Computed values

compound & space group & theory & result \\
\hline
LaRhCuSi2 & I-4m2 & r2SCAN meta-GGA & average interband contribution to Im(ε) in the 800–2500 nm range 31 \\
rhombohedral KPrTe2 & R-3m, rhombohedral & r2SCAN+rVV10 & electric field gradient V_zz at K -0.62 ×10²¹ V/m²; asymmetry parameter η of the K EFG tensor 0.00; absolute value of the nuclear quadrupole coupling constant of potassium 0.907 MHz; highest NQR transition frequency for K 0.454 MHz; electric field gradient V_zz at Te -0.039 ×10²¹ V/m²; asymmetry parameter η of the Te EFG tensor 0.00 \\
tetragonal CaPt2TiZn & I-4m2, tetragonal & r2SCAN meta-GGA & imaginary part of the interband dielectric function at 0.5 eV 67; imaginary part of the interband dielectric function at 0.75 eV 29; imaginary part of the interband dielectric function at 1 eV 28; imaginary part of the interband dielectric function at 1.25 eV 15; imaginary part of the interband dielectric function at 1.5 eV 16; imaginary part of the interband dielectric function at 2 eV 16 \\
orthorhombic BaF11Nb2 & Ibam, orthorhombic & r2SCAN meta-GGA & intraband plasma frequency 0.38 eV; Fermi-surface rms average of v_F 1.18 ×10⁵ m/s; resistivity–mean free path product (ρλ) 423 ×10⁻¹⁶ Ω m²; ω_p,min 0.05 eV; maximum Drude plasma frequency 0.59 eV; electrical resistivity times electron mean free path (ρ·λ) for transport along the best axis 181 ×10⁻¹⁶ Ω m² \\
rhombohedral Mg4N8NbTa3 & R-3m, rhombohedral & r2SCAN meta-GGA & wavelength of the dip in reflectivity 560 nm; reflectance R(λ_dip) 8 % \\
tetragonal Cu2HgS4Si & I-42m, tetragonal & r2SCAN meta-GGA & normalized first moment of the occupied S 3p projected density of states about the VBM -4.15 eV \\
monoclinic Ge2ILa3S8 & C2/c, monoclinic & r2SCAN+rVV10 & ⟨V_Bader⟩(La) 21.0 Å3; ⟨V_Bader⟩(Ge) 11.9 Å3; ⟨V_Bader⟩(S) 27.3 Å3; ⟨V_Bader⟩(I) 45.9 Å3 \\
monoclinic B5Fe3La2 & C2, monoclinic & r2SCAN meta-GGA & maximum integrated spin magnetization within an atomic sphere 1.79 Bohr magnetons \\
InGeF3 & Cm & r2SCAN+rVV10 & energy spacing of the two uppermost valence bands 2.19 eV \\
orthorhombic Hf3NPt2Ti & Immm, orthorhombic & r2SCAN meta-GGA & nearest-neighbour Ti–N distance 2.05 Å; nearest-neighbour Hf–N distance 2.15 Å; nearest-neighbour Hf–Pt distance 2.57 Å \\
YPdIn2 & I4mm & r2SCAN meta-GGA & V/N 21.8 Å3/atom \\
orthorhombic CoCuF4 & Cmmm, orthorhombic & r2SCAN+U & hole effective mass along c 1.9 m0; hole eff. mass (a direction) 5.2 m0 \\
monoclinic Pa8S17Zr & C2/m, monoclinic & HSE06 hybrid DFT & calculated band-gap energy 0.00 eV \\
trigonal CsDyI6Pb & P312, trigonal & r2SCAN+rVV10 & in-plane (ab) electron effective mass 2.2 m0; electron effective mass along [001] 18 m0 \\
orthorhombic Bi2InPd8 & Immm, orthorhombic & r2SCAN meta-GGA & electronic density of states at the Fermi level N(E_F) 0.33 per eV per atom \\
rhombohedral CPtTa2 & R-3m, rhombohedral & r2SCAN meta-GGA & reflectivity (450 nm) 47 %; reflectivity (550 nm) 51 %; reflectivity (633 nm) 55 %; reflectivity (650 nm) 55 % \\